DFT results

r2SCAN meta-GGA gives MgTi₄Rh₅ intermetallic (space group P4/mmm) a shortest Ti–Rh distance of 2.60 Å and a shortest Mg–Rh distance of 2.76 Å. r2SCAN meta-GGA gives the zirconium titanium palladium phosphide ZrTi₂Pd₄P₄ (space group Pm) a shortest Pd–P distance of 2.35 Å, a shortest Ti–P distance of 2.45 Å and a shortest Zr–P distance of 2.62 Å.